Q: What does the study of a defect (r2SCAN, against HSE06's band edges) give for interstitial Cl in CdSiN2 (Pna21)?
A: The formation energy of the defect with the Fermi level at mid-gap, under growth conditions that favour it is 6.78 eV and the chlorine interstitial defect formation energy relative to the pure element, with the Fermi level at midgap is 4.72 eV.

Task: estimate the r2SCAN+rVV10 result for AgAsCs₂ (Cmcm, No. 63).
Answer: total magnetic moment per atom 0.00 μ_B/atom

Task: estimate the DD-r2SCANH with spin-orbit coupling result for ordered Ge₀.₁₂₅Si₀.₈₇₅C (R3m, No. 160).
Answer: smallest vertical gap relative to the band gap Eg, both from DD-r2SCANH 1.64 eV

Task: estimate the r2SCAN+U+rVV10 result for CuGdO₃ (R-3c, No. 167).
Answer: atomic volume 10.8 Å³/atom

Q: What does r2SCAN+rVV10 give for CNb₂Se₂ (P6₃mc, No. 186)?
A: The incompressibility is 74 GPa.

Q: What does r2SCAN+rVV10 give for B₇F₆₄FeSb₇Ta (010) (Pm, No. 6)?
A: The E_surf is 0.14 J m-2.

Q: What does HSE06 give for Cs₅F₉O₆Ti₄ (P6₃/mmc, No. 194)?
A: The atomic volume is 16.1 Å³/atom.

Q: What does r2SCAN+U+rVV10 give for As₆H₈Mn₇O₂₀ (R-3, No. 148) (remark: the magnetic order is undecided)?
A: The highest magnetic moment on any atom is 4.29 μ_B, the magnetisation μ0M is 0.11 T and the energy by which FM order is favored over the best competing order is -4 meV per magnetic atom.